Calculated properties

| compound | space group | case | functional | remark | result |
|---|---|---|---|---|---|
| zincblende GaP | F-43m | palladium interstitial (Pd_i), with the pure elements as reservoirs | r²SCAN with HSE06 band edges | a lower state may be missing; not checked against measurements | defect formation energy E^f for a mid-gap Fermi level 1.41 eV; equilibrium charge state for a mid-gap Fermi level 0.00 e |
| e⁻ + Mg(OH)(acetylacetonate) → Mg(OH)⁺ + acetylacetonate + 2 e⁻ in the gas phase | - | acac: acetylacetonato | r²SCAN-D4//ωB97X-D3(BJ) | not checked against measurements | thermochemical threshold at 0 K 12.52 eV |